| formula | space group | case | theory | mean transverse strain [%] |
|---|---|---|---|---|
| t-ZrO2 | - | -1.5% uniaxial strain along [110] | DFT (PBEsol) | 0.336 |
| Cu8O3S | P-42m, No. 111 | -2% uniaxial strain along [110] | DFT (PBEsol) | 0.986 |